Calculated properties

PBEsol + transition-state theory with r2SCAN vibrations predicts that Al3Ta in No. 139 (stoichiometric compound, Al3Ti-type (D0_22) structure) (remark: the same calculation in r2SCAN missed its lab check on diffusion in compounds; a lower path may exist) has an activation energy for net-transport (non-tracer) diffusion of Ta along the c axis at 300 °C of 4.39 eV, a log₁₀ of the c-axis Ta diffusivity for net mass transport (not the tracer diffusivity) in cm²/s at 100 °C of -59.2, a log₁₀ of the c-axis Ta diffusivity for net mass transport (not the tracer diffusivity) in cm²/s at 300 °C of -38.5 and a log₁₀ of the c-axis Ta diffusivity for net mass transport (not the tracer diffusivity) in cm²/s at 400 °C of -32.8.